Computed values

Q: What does DFT (r2SCAN) give for CoCu3 (space group P63/mmc, #194)?
A: The density is 9.003 g/cm³, the mean distance to the nearest neighbour is 2.522 Å, the lattice constant a is 5.053 Å, the lattice constant c is 4.164 Å and the mean distance from the Cu site to its 12 nearest neighbours is 2.534 Å.

Q: What does GW (G0W0@PBE) give for CaHfS3 (space group P3m1, #156)?
A: The calculated smallest direct gap is 2.525 eV.